Simulation summary

According to PBE, defect chalcopyrite cadmium gallium selenide (under biaxial strain of +1.5% in the (110) plane, other dimensions fixed) has a harmonic mean of the directional hole effective masses of 0.342 m_e, an E$_{strain}$ of 2.438 meV per atom and a ⟨σ$_∥$⟩ (tension positive) of 1.109 GPa.
At the PBE level, GaIn$_2$AsSb$_2$ (Imm2, No. 44) (+1.5% [010] uniaxial strain) shows an E$_{strain}$ of 1.394 meV per atom and a σ (uniaxial, tension positive) of 0.946 GPa.